crystal  symmetry  system  theory  result
Sr₂MgIr₄Sb₃  C222, no. 21  -  DFT-LDA  density of states within about 0.4 eV of the Fermi level 0.538 states/eV per atom
NbPtS₄  P3̄m1, no. 164  antimony atom occupying a sulfur lattice site (next to 3 Nb), 1 in 16  rVV10  density of states within about 0.4 eV of the Fermi level 0.359 states/eV per atom
Ca₃LaPt₈  P1, no. 1  neutral calcium vacancy (next to 3 Ca, 1 La and 12 Pt), 36-atom cell  r2SCAN+SOC  density of states within about 0.4 eV of the Fermi level 0.553 states/eV per atom
MgZrAuAg  F-43m  -  DFT (r2SCAN)  density of states within about 0.4 eV of the Fermi level 0.454 states/eV per atom
Ge2SiC  R3m  -  DFT (PBEsol)  density of states within about 0.4 eV of the Fermi level 0.195 states/eV per atom
Sc₄BiSe₃  Pmmm, no. 47  -  hybrid DFT (HSE06)  density of states within about 0.4 eV of the Fermi level 0.469 states/eV per atom
KNa₂CrO₄  I4̄2m, no. 121  -  DFT (PBEsol)  density of states within about 0.4 eV of the Fermi level 0.334 states/eV per atom; spin polarisation near the Fermi level 98.61 %; largest spin moment on one atom 0.774 μB
Ta₄Se₃S₅  Cm, no. 8  -  SCAN+rVV10  density of states within about 0.4 eV of the Fermi level 0.432 states/eV per atom; energy of mixing from TaSe2 and TaS2 in the R-3m structure 0.003 meV/atom